Task: estimate the ωB97X-D3(BJ) result for the protonolysis reaction ZnCl2(g) + N2H4(g) → Zn(NH2NH)Cl(g) + HCl(g).
Answer: Zn-N distance (new bond in the first product) 1.80 Å, Zn-N Mayer bond order (new bond in the first product) 1.08, Hirshfeld charge on the Zn in the first product 0.56 e, H-Cl distance (new bond in the second product) 1.28 Å and H-Cl Mayer bond order (new bond in the second product) 0.99